{"compound": "rock-salt barium monoselenide", "system": "+3.6% uniaxial strain along [111]", "method": "AM05", "CBM effective mass [mₑ]": 0.42}